## tetragonal MnTi$_2$O$_6$ (I4$_1$md)
r2SCAN+U results
volume per atom: 10.1 A^3/atom

## tetragonal In$_2$TeS$_4$ (I4/m), (121) slab
r2SCAN+rVV10 results
γ$_{surf}$: 0.47 J/m²